{"compound": "Ba5Bi3", "space_group": "P63/mcm", "system": "La substituting for Ba (14-fold site), 1 in 20", "method": "DFT-PBEsol", "substitutional energy [eV]": 0.64}
{"compound": "Hf₂Ge", "space_group": "I4/mcm, No. 140", "system": "Li substituting for Ge (Li(Ge)), substitution level 1/8", "method": "DFT-PBEsol", "substitutional energy [eV]": 3.11}
{"compound": "wurtzite-derived Zn₂PN₃", "system": "Sn substituting for P (Sn(P)), substitution level 1/6", "method": "GAM", "remark": "doubtful: it includes the strain energy of another functional's geometry", "substitutional energy [eV]": 4.89}
{"compound": "CuRbC₂", "space_group": "P4₂/mmc, No. 131", "system": "Ba substituting for Rb (Ba(Rb)), substitution level 1/8", "method": "DFT-HSE06", "remark": "doubtful: it includes the strain energy of another functional's geometry", "substitutional energy [eV]": -0.39}